FePt9In2 (P4/mmm) by r2SCAN → Fe atomic magnetic moment μ(Fe) 3.62 μB